* Mg2Zn3O5 in I-4m2, -1% biaxial strain in the (001) plane: HSE06 calculated lowest direct bandgap 3.113 eV; vs experiment: Zn0.6Mg0.4O (alloy, wurtzite, P63mc): optical gap = 4.35 eV (film, 298 K, approximate, excitonic absorption edge, barrier layers, optical transmittance)